Simulation summary

Compound & Space group & Case & Functional & Remark & Result \\
\hline
Ir1 Pt1(001) surface & I4$_1$/amd, No. 141 & d$_{slab}$ = 7.8 Å & GGA-PBEsol & - & E$_{vac}$ − E$_F$ 5.7 eV \\
Hf4 Se10 Ta1 & P$\bar{3}$m1, No. 164 & Bi at the Hf position (Bi$_{Hf}$) (site 1 of 2), 6.25% Bi doping & optB88-vdW & - & density of states within about 0.4 eV of the Fermi energy 0.255 states/eV per atom \\
Pd1 Sr2(101) surface & I4/mcm, No. 140 & d$_{slab}$ = 12.7 Å & HSE12s & - & density of states within about 0.2 eV of the Fermi energy 0.533 states/eV per atom \\
Cl6 Rb1 Sc1 Tl2 & R3, No. 146 & Ni at the Tl position (Ni$_{Tl}$) (site 1 of 2), 1 in every 6 substituted & r²SCAN & - & avg. dopant–NN distance (6 neighbors) 3.034 Å; lattice volume change on a per-atom basis -5.016 % \\
Bi1 F1 S1 & Pnma, No. 62 & two-dimensional crystal, 3 layers thick & DFT-LDA & - & ionization potential (IP) 6.2 eV \\
Ge1 Mn2(10$\bar{1}$0) surface & P$\bar{6}$2m, No. 189 & d$_{slab}$ = 5.6 Å & PBEsol+DMFT & - & largest persistent d-electron local moment in the paramagnet 3.417 μB; max. instantaneous d moment 3.582 μB \\
Ca5 F2 N4 Ta1 & Amm2, No. 38 & neutral Ca vacancy (V$_{Ca}$) (5-fold site), 36 atoms/cell & HSE & doubtful: a missing or small moment may come from starting with too little spin, or none & density of states within about 0.4 eV of the Fermi energy 0.073 states/eV per atom \\
MgScNiCu & F-43m & - & HSEsol & - & density of states within about 0.2 eV of the Fermi energy 0.547 states/eV per atom; mean Fermi speed 6.581 10⁵ m/s \\
epsilon-indium monoselenide & - & Cl at the Se position (Cl$_{Se}$) (site 1 of 2), 1 in every 16 substituted & r2SCAN+D3(BJ) & - & ΔE$_{sub}$ 0.5 eV \\
H4 K1 Mg1 Rb1(100) surface & I4mm, No. 107 & d$_{slab}$ = 10.1 Å & DFT-LDA & - & calculated electronic band gap 2.5 eV \\
scandium sesquisulfide (Sc$_2$S$_3$) & - & F at the S position (F$_{S}$) (3-fold site) in a sheet, 1 in every 21 substituted & DFT-LDA & doubtful: it includes the strain energy of another functional's geometry & ΔE$_{sub}$ -2.4 eV \\
MgRuIrSn & F-43m & - & PET-OMat-S (machine-learned potential) & without LO-TO splitting & highest Γ-point phonon frequency 294 cm-1 \\